- InBiBa$_2$Se$_5$ (space group Cmc2$_1$, No. 36): r2SCAN with spin–orbit coupling undoped Seebeck coefficient (600 K) -313 μV/K
- AlSiSe (space group R-3m, No. 166): r2SCAN with spin–orbit coupling undoped Seebeck coefficient (900 K) 22 μV/K